| Compound | Space group | Case | Method | Remark | Result | measured |
|---|---|---|---|---|---|---|
| Al$_2$Ni(0 0 1) surface | Immm, no. 71 | 16.0 Å thick film | r2SCAN | doubtful: it includes the strain energy of another functional's geometry | surface energy 1.8 J/m² | - |
| beta-silicon nitride(0001) surface | - | 7.3 Å thick film | HSE06 | - | calculated minimum direct band gap 3.224 eV | bulk Si3N4 (γ, spinel, Fd-3m): band gap = 5.05 eV |